{"compound": "CuAuSn", "space_group": "I4/mmm", "method": "MS0", "volume per atom [A^3/atom]": 17}
{"compound": "Hg2AsI2", "space_group": "P-1", "system": "external pressure of 8 GPa", "method": "PET-MAD-S 1.6+D3(BJ) (machine-learned potential)", "lowest Γ-point phonon frequency excluding acoustic modes (imaginary reported as negative) [1/cm]": 30.22}
{"compound": "La2Rh6BC", "space_group": "Fm-3m", "method": "PBEsol", "enthalpy of formation [eV atom⁻¹]": -0.6}
{"compound": "LaRu2SiAs", "space_group": "I4mm", "system": "biaxially strained by +1% in the (001) plane, cell otherwise fixed", "method": "PET-MAD-S 1.6 (machine-learned potential)", "remark": "without LO-TO splitting", "highest Γ-point phonon frequency [1/cm]": 316}